DFT results

copper (Fm-3m, #225), H_i–P_Cu defect pair, 108-site supercell, 3.16 Å apart, sharing 3 host neighbours, H beside 6 Cu; RPBE on rescaled r2SCAN geometries (remark: not checked against measurements); binding energy (positive if they attract) 0.005 eV